Simulation summary

Q: What does HSE06 give for a (10-10) thin film of HfRhAs (~11 Å thick, indexed on the ordered crystal's axes, outermost Hf replaced by Zr)?
A: The calculated VBM–CBM gap is 0.00 eV.

Task: estimate the HSEsol result for tetragonal ScAgAs2(100) [P4/nmm] (d_slab = 9.6 Å).
Answer: calculated VBM–CBM gap 0.00 eV

Q: What does HISS+SOC give for Hg2Zn3S5 [Imm2]?
A: The calculated VBM–CBM gap is 2.06 eV.

When BaO (Fm-3m) is measured, the band gap is 3.9 eV.
Q: What does optB86b-vdW give for NiAs-type BaO?
A: The calculated VBM–CBM gap is 2.51 eV.